DFT results

When a free-standing β-Ga2O3 (001) slab (C2/m phase) with 6 cation layers (hkl for a 12.2 × 3.0 × 5.8 Å cell, 2×1 in-plane cell, +2 HCl per face per 37 Å²) is calculated with r²SCAN+rVV10 (remark: not checked against measurements), the d_1,2 (cation layers numbered from the surface, mean of both surfaces) is 2.710 angstrom, the d_2,3 (cation layers numbered from the surface, mean of both surfaces) is 2.929 angstrom and the d_3,4 (cation layers numbered from the surface, mean of both surfaces) is 2.713 angstrom.

We ran rev-vdW-DF2//r²SCAN+rVV10 on the reaction MoOCl4 → MoOCl3* + Cl* on a-Al2O3 slab with 7.2 surface OH per nm² (lateral cell area: 1.11 nm²) (remark: not checked against measurements; one patch of a glass that a learned potential made; the slab has a lower form) and found that its ΔEr for forming the adsorbed products from the non-interacting reactants is -1.05 eV.